DFT results

Q: What does r²SCAN on HSE06 geometries give for the vacancy-H pair (Vac_Si–H_i) in 4H-silicon carbide (4H phase, S = 3/2 center at the Si h site, net charge 0 e, local symmetry close to C_3v) (remark: such values missed their lab check; a state with opposed spins is lower; not HSE06's ground state; not corrected for spin contamination)?
A: The ZFS parameter D (spin-spin only) is 1433 MHz and the magnitude of the transverse zero-field splitting from dipolar spin-spin coupling alone is 0.00 MHz.